First-principles data

According to hybrid DFT (HSE06), ZrSi5CGe5 [P3m1] has a calculated band gap of 0.00 eV.
At the DFT-PBEsol level, KH2OCl [Pmma] shows a calculated band gap of 5.12 eV.
According to PBEsol+SOC, ErV2 [P6/mmm] has a calculated band gap of 0.00 eV.
According to hybrid DFT (HSE06), ZrIr2Co [P4/mmm] (ε_biax = -3.6% in the (100) plane, all other strains zero) has a calculated band gap of 0.00 eV.
According to DFT-PBEsol, In2CoNiSn2 [R3m] has a calculated band gap of 0.00 eV.
According to MGGAC, Sn3Cd3SSe5 [P3m1] (in the Pb3Cd3SSe5 lattice) has a calculated band gap of 0.80 eV.
At the hybrid DFT (HSE06) level, TaRuP [Pnma] shows a calculated band gap of 0.00 eV.
At the GW (G0W0 from r2SCAN) level, Ge6H22N2O6P2 [P21/c] shows a calculated band gap of 6.15 eV.
According to hybrid DFT (HSE06), W4Ru5Ag [C2/m] has a calculated band gap of 0.00 eV.
At the HSE06+D3 level, Sr2CaBr6 [C2/m] (uniaxially strained by -0.75% along [001]) shows a calculated band gap of 5.45 eV.
At the DD-r2SCANH level, SrCu2Se2 [C2/c] shows a calculated band gap of 1.75 eV.
At the DFT (r2SCAN) level, Na2AgAsSeS3 [Cm] shows a calculated band gap of 1.25 eV.
Measurements on unstrained ZnO (P63mc) find a band gap of 3.2 eV (300 K). According to DFT (r2SCAN), B4 ZnO (under biaxial strain of -1.2% in the (10-10) plane) has a calculated band gap of 1.22 eV.
According to vdW-DF3-opt2, Pd2AuCuSn4 [P-3m1] has a calculated band gap of 0.00 eV.
According to DFT-PBEsol, Ir2TiCuAl2 [P4mm] has a calculated band gap of 0.00 eV.
According to RS-DDH, As2Se3S [Cm] (on the lattice of Sb2Se3S) has a calculated band gap of 0.84 eV.
At the HSE06@PBE level, GaBAs2 [Cm] shows a calculated band gap of 0.92 eV.
At the hybrid DFT (HSE06) level, SrHg2Sn2 [P21/m] shows a calculated band gap of 0.00 eV.
According to SOGGA11, Zr3SiP [Cmcm] has a calculated band gap of 0.00 eV.
At the DFT-PBEsol level, WCu12 [Im-3] shows a calculated band gap of 0.00 eV.
According to N12-SX, AlTe [Fm-3m] (in the InTe lattice) has a calculated band gap of 0.00 eV.
According to GW (G0W0 from r2SCAN), Li3BiO4 [I4/mmm] has a calculated band gap of 2.58 eV.
According to HSE06+D3, C8H26Al2N4 [P-1] has a calculated band gap of 4.99 eV.
At the hybrid DFT (HSE06) level, Bi4SSeTe4 [R3m] (uniaxially strained by +1% along [11-20]) shows a calculated band gap of 0.47 eV.
According to DFT-PBEsol, PtCo3 [Pm-3m] (ε_biax = -2.4% in the (110) plane, all other strains zero) has a calculated band gap of 0.00 eV.
At the GW (G0W0 from PBEsol) level, In7GaSe4S4 [P3m1] (pressurized to 2 GPa) shows a calculated band gap of 1.29 eV.
According to DFT (r2SCAN), In5N2P3 [Imm2] has a calculated band gap of 0.00 eV.
At the HSE12 level, Al5PSb4 [R3m] shows a calculated band gap of 1.17 eV.
At the HISS level, Zr2InN MAX phase (ε_biax = +1.6% in the (0001) plane, all other strains zero) shows a calculated band gap of 0.00 eV.
According to BEEF-vdW, Mg5Cu3 [Cmmm] has a calculated band gap of 0.00 eV.
At the HSE06+D3(BJ) level, C6H8Al2O4 [P-1] (uniaxially strained by +2% along [001], zero transverse strain) shows a calculated band gap of 3.74 eV.
At the BEEF-vdW level, RuPd3Ir2Si3 [Amm2] shows a calculated band gap of 0.00 eV.